| formula | space group | system | theory | remark | result |
|---|---|---|---|---|---|
| sulfur(VI) oxide | P2$_1$/c | (001) plane strained biaxially by +1% | rev-vdW-DF2 | - | onset of strong absorption (10 per μm) 5.984 eV; reflectance at 589 nm 7.844 %; refractive index at 589 nm 1.778; extinction coefficient at 589 nm 0.000; refractive index at 193 nm 2.459; extinction coefficient at 193 nm 0.299 |
| FeIr2Ga3 | P4/mmm | - | DFT (PBEsol) | - | density of states within about 0.2 eV of the Fermi level 0.417 states/eV per atom; shear modulus (Hill average) 99.44 GPa; Young's modulus (Hill average) 261.0 GPa; elastic constant C11 365.4 GPa; elastic constant C12 162.9 GPa; elastic constant C13 168.0 GPa |
| Cr5Co | Cmmm | - | DFT (PBEsol) | doubtful | density of states within about 0.2 eV of the Fermi level 0.763 states/eV per atom; spin polarisation near the Fermi level 41.95 %; largest spin moment on one atom 1.119 μB; magnetocrystalline anisotropy (positive for an easy axis) 0.002 meV/atom; magnetocrystalline anisotropy per volume (positive for an easy axis) 0.034 MJ/m³; orbital moment of the most magnetic element 0.042 μB |
| Ge2 Mo1 Si4 Ta2 | C2 | at p = 12 GPa | DFT (r2SCAN) | - | lattice constant a 4.675 Å; lattice constant b 8.178 Å; lattice constant c 6.506 Å; density 9.555 g/cm³; mean distance to the nearest neighbour 2.525 Å; shortest distance from Mo to its first shell of neighbours 2.526 Å |
| Hg1 Se1 Sn1 | P4/nmm | - | DFT (r2SCAN) | - | volume 28.0 Å³/atom |
| ordered Mg$_{0.5}$Cd$_{0.5}$O | P4/mmm | - | DFT (r2SCAN) | - | density 6.020 g/cm³; mean distance to the nearest neighbour 2.266 Å; lattice constant a 3.205 Å; lattice constant c 4.532 Å; mean distance from the Mg site to its 6 nearest neighbours 2.266 Å |
| tritin tetraoxide | P2$_1$/c | uniaxially strained by +1.5% along [001] | AK13 | - | mean electron mass 0.67 m_e |
| Ag5Al2 | I4/mmm | at 2.5 GPa | DFT (PBEsol) | - | density of states within about 0.2 eV of the Fermi level 0.228 states/eV per atom |
| Na6CrS4 | P63mc | spins ferromagnetic | SCAN+rVV10 | - | net moment 0.36 μB/atom |
| Co1 Rh5 | P$\bar{3}$m1 | (0001) plane strained biaxially by +0.5% | hybrid DFT (HSE06) | - | calculated band gap 0.00 eV |
| Hg1 Mg3 S7 Zn3 | R3m | - | DFT (PBEsol) | - | hole mass (harmonic mean over directions) 0.508 m_e |
| Mo1 Nb3 Ru2 | P4/mmm | uniaxially strained by +0.75% along [001] | MS0 | doubtful: the k-mesh, or the interpolation on it, may be too coarse | density of states within about 0.2 eV of the Fermi level 0.702 states/eV per atom |
| Cu1 I1 O2 Sr2 | R$\bar{3}$m | (0001) plane strained biaxially by -2.4% | evGW0@r2SCAN | - | calculated smallest direct gap 4.192 eV |
| Nb3Pd2 | I4/mmm | - | PBEsol+SOC | - | energy of formation -0.28 eV/atom |
| PtPd2Al | Fmmm | +1% uniaxial strain along [100] | DFT (PBEsol) | - | volume 14.4 Å³/atom |
| BaPb5O6 | C2/m | - | MACE-MPA-0 (machine-learned potential) | without LO-TO splitting | top optical phonon 368 cm-1 |